{"formula": "Si in place of Al at the 180° domain wall on (10-10) in wurtzite AlN", "case": "the zigzag inversion boundary IDB*, at +4% biaxial strain across the polar axis, charge +1, one defect per 94 Å² of wall", "xc": "PBEsol on r2SCAN+rVV10 geometries", "remark": "not checked against measurements; uncorrected for its images' field, which can attract the wall", "Eb to the domain wall (positive if attractive) [eV]": 0.061, "abs(E_domain 1 − E_domain 2) of the defect [eV]": 0.000}
{"formula": "Sc substituting for Hf at the 180° domain wall on (010) in ferroelectric orthorhombic (Pca2_1) HfO2", "case": "tetragonal order parameter of equal sign on both sides, polar layers in registry, charge q = -1, defect at (0, 0, 0) referred to the nonpolar parent cell, 53 Å² of wall per defect", "xc": "HSE06 on r2SCAN+rVV10 geometries", "remark": "not checked against measurements; uncorrected for its images' field, which can attract the wall", "Eb to the domain wall (positive if attractive) [eV]": 0.001, "abs(E_domain 1 − E_domain 2) of the defect [eV]": 0.001}
{"formula": "B substituting for Ga at the 180° domain wall on (21-30) in wurtzite GaN", "case": "IDB* model, kink interval 2½ cells, step mechanism: kink motion, charge: 0, wall area per defect: 87 Å²", "xc": "r2SCAN on r2SCAN+rVV10 geometries", "remark": "not checked against measurements", "Eb to the domain wall (positive if attractive) [eV]": 0.270, "abs(E_domain 1 − E_domain 2) of the defect [eV]": 0.000}
{"formula": "Ga vacancy complexed with substitutional O on the N site at the 180° (21-30) domain wall in wurtzite GaN", "case": "IDB* inversion domain boundary, kinks every 2½ unit cells, wall step by motion of these kinks, defect charge -2, positions (0.333, 0.667, 0) and (-0.333, 0.333, 0) in units of the nonpolar parent's lattice vectors, 1 defect per 87 Å² of wall", "xc": "r2SCAN+rVV10", "remark": "not checked against measurements; uncorrected for its images' field, which can attract the wall", "Eb to the domain wall (positive if attractive) [eV]": 0.602, "abs(E_domain 1 − E_domain 2) of the defect [eV]": 0.000}
{"formula": "O vacancy at the 180° domain boundary on the (100) plane in polar Pca2₁ ZrO2", "case": "with the tetragonal pattern reversed and the polar layers in register, charge 0, defect at (0.25, 0.75, 0.25) of the non-polar parent's cell, 3-fold O site, one defect per 51 Å² of wall", "xc": "LDA on r2SCAN+rVV10 geometries", "remark": "not checked against measurements; the wall slides freely from some places", "Eb to the domain wall (positive if attractive) [eV]": 0.342}
{"formula": "a vacancy of O at the 180° domain wall on (100) in polar orthorhombic (Pca21) Hf0.5Zr0.5O2", "case": "with the tetragonal pattern reversed and the polar layers in register, cations ordered in planes that alternate along c, charge +1, defect at (0.25, 0.75, 0.25) of the non-polar parent's cell, 3-fold O site, one defect per 51 Å² of wall", "xc": "LDA on r2SCAN+rVV10 geometries", "remark": "not checked against measurements; the wall doesn't stay at some places; the wall slides freely from some places; uncorrected for its images' field, which can attract the wall", "Eb to the domain wall (positive if attractive) [eV]": 0.534}
{"formula": "Al_Hf–V_O pair at the 180° domain wall lying in the (100) plane of the polar o-phase (Pca2₁) of HfO2", "case": "tetragonal mode preserved across the wall, polar layers in registry, q = +1, defect pair at (0, 0, 0) and (0.25, -0.25, -0.25) in the nonpolar parent cell, 3-fold coordinated O site, one pair per 51 Å² of wall", "xc": "r2SCAN+rVV10", "remark": "not checked against measurements; the wall slides freely from some places; the fixed cell favours places midway through a step; the wall is held partway through a step, so it depends on the defects' spacing; uncorrected for its images' field, which can attract the wall", "Eb to the domain wall (positive if attractive) [eV]": 0.357}
{"formula": "Hf in place of Nb at the 180° domain wall on (11-20) in R3c LiNbO3", "case": "the Y wall, charge -1, defect at (0, 0, 0) of the non-polar parent's rhombohedral cell, one defect per 82 Å² of wall", "xc": "r2SCAN+rVV10", "remark": "not checked against measurements; uncorrected for its images' field, which can attract the wall", "Eb to the domain wall (positive if attractive) [eV]": 0.092, "abs(E_domain 1 − E_domain 2) of the defect [eV]": 0.001}